First-principles data

compound & symmetry & case & method & effective mass of electrons [m_0] \\
\hline
InAl4P2As3 & Imm2 & in the unit cell of InGa4P2As3 & OFR2 & 0.35 \\
LiTlBr2Cl2 & Cm & - & r2SCAN & 0.47 \\
Cs2PbCl2At2 & I4/mmm & - & TASK & 0.38 \\
monoclinic Ag2CO3 & - & +1.5% strain along [100], no Poisson relaxation & r2SCAN & 0.72 \\
Pb3O4 & Pbam & biaxially strained by +1% in the (001) plane, cell otherwise fixed & r2SCAN & 0.55 \\
SO3 & P-421c & pressurized to 4 GPa & N12 & 0.84 \\
chalcopyrite MgSiP2 & I-42d & +0.5% uniaxial strain along [100] & r2SCAN & 0.35 \\
Lu2S3 & R-3m & - & rev-vdW-DF2 & 0.54 \\